Formula  Symmetry  System  Theory  V_RPBE [Å³/atom]  ΔEf (RPBE) [eV/atom]  observed
ZrHfN2  R-3m  compare: structure  RPBE  12.15  -1.516  -
Pt2LaSr7  C2  compare: mixture  RPBE  47.09  -0.448  -
Sr3Nb3Mo4S14F3  P-6  compare: elements  RPBE  21.50  -1.496  -
aluminum phosphide (AlP)  P42/mnm  compare: structure  RPBE  22.33  -0.573  AlP (zinc blende, F-43m): formation enthalpy -167 kJ/mol (298 K)
Sc3SiB5  R32  compare: mixture  RPBE  11.33  -0.725  -